At the r2SCAN ΔSCF on r2SCAN+rVV10 geometries level, a surface Hf atom (bonded to 5 O and N, and to O of the adsorbate; 1.2 Å below the adsorbate-free surface's top heavy atom) beside reacted acetic acid (split into C2H3O2 (on Hf) and H (on N)) on aminated m-HfO₂(001) (3.8 μ-NH₂ nm⁻², 3.8 μ-OH nm⁻²) (surface coverage 0.95 nm⁻²) (remark: its lab check passed, but had no case like this; the surface is metastable, as it has a lower form; other products may be lower; less sure for a transition metal in a compound) shows a Hf 4f7/2 BE shift from the substrate signal of 0.02 eV, a Hf 4f7/2 initial-state shift vs. the substrate line of -0.14 eV and a screening component of the substrate-referenced hafnium 4f7/2 binding-energy shift of 0.16 eV.